Ga3B2P5 in R3m (on the lattice of Ga3B2As5) was studied in r2SCAN+rVV10, where its theoretical electronic band gap equals 0.81 eV.
MgAu2SnTe4 in I-4 (on the lattice of MgAg2SnTe4) was studied in HISS, where its theoretical electronic band gap equals 0.41 eV.
Within HSE06 hybrid DFT, ScIrCoAl in I-4m2, no. 119 is found to have a theoretical electronic band gap of 0.00 eV.
K4HCl2Br in P2/m, no. 10 was studied in PBEsol0, where its theoretical electronic band gap equals 5.40 eV.
BaCaW2O8 in I-4 was studied in mBJ, where its theoretical electronic band gap equals 5.28 eV.
BeAu2SiS4 in I-4, no. 82 was studied in DFT (PBEsol), where its theoretical electronic band gap equals 1.11 eV.
Within DFT (PBEsol), V4Ni in C2/m, no. 12 ((001) in-plane biaxial strain of +3%, no out-of-plane cell relaxation) is found to have a theoretical electronic band gap of 0.00 eV.
Within r2SCAN meta-GGA, CuAgHgSnS4 in I-4, no. 82 (+1.5% isotropic strain within the (001) plane) is found to have a theoretical electronic band gap of 0.00 eV.